trigonal CdIn2Se4 (cadmium indium selenide) in P3m1 by HSE06+D3 -> net moment 0.0 μB per atom
tetragonal RaOs2B2 (radium osmium boride) in I4/mmm by r2SCAN+rVV10 -> net moment 0.0 μB per atom
rhombohedral SrCaN (strontium calcium nitride) in R-3m by optB86b-vdW -> net moment 0.0 μB per atom
rhombohedral HgTa2S4 (mercury tantalum sulfide) in R-3m by r2SCAN (remark: the magnetic order is undecided) -> net moment 0.1 μB per atom
hexagonal SrPt3AlSi (strontium platinum aluminum silicide) in P-6m2 by PBE -> net moment 0.0 μB per atom
tetragonal HfRaSeS2 in I4/mcm by r2SCAN+rVV10 -> net moment 0.0 μB per atom
Ti14OsSb in Pm-3m by r2SCAN -> net moment 0.1 μB per atom
tetragonal MgTb6O6Cl8 in P-4m2 by r2SCAN+rVV10 (remark: 4f moments left out) -> net moment 0.0 μB per atom
orthorhombic Zr-Pd-Zn compound Zr4PdZn in Cmmm by PBE -> net moment 0.0 μB per atom
monoclinic CeCl2F6 in Cm by r2SCAN -> net moment 0.0 μB per atom
orthorhombic La2NSeF in Cmme by r2SCAN -> net moment 0.0 μB per atom
orthorhombic YSc2Zr2Si3 (yttrium scandium zirconium silicide) in Cmcm by r2SCAN -> net moment 0.0 μB per atom